Simulation summary

[the RPA on a reaction (on r²SCAN's orbitals, with some energies from r²SCAN+rVV10)] cubic Sb2Si3S6 [I-43m, no. 217], reaction: release_S (remark: from its rivals): RPA reaction energy for release of solid S = 1.17 eV per S atom